First-principles data

Within DFT (PBE), O3-sodium cobalt oxide [R-3m, no. 166] (under 20 GPa pressure) is found to have a lattice constant a of 2.840 Å, a lattice constant c of 14.81 Å, a density of 5.486 g/cm³, a mean distance to the nearest neighbour of 1.985 Å, a shortest distance from O to its first shell of neighbours of 1.906 Å and a longest distance from O to its first shell of neighbours of 1.906 Å. In experiments on NaCoO2 (rhombohedral, ABCABC oxygen packing, R-3m) at ambient pressure, a = 2.88, c = 15.58 Å (powder).